DFT results

compound; space group; method; formation energy from the elements [eV per atom]
Ge₂SnN₄; P2₁/m, monoclinic; PET-MAD-S 1.6 (machine-learned potential); -0.02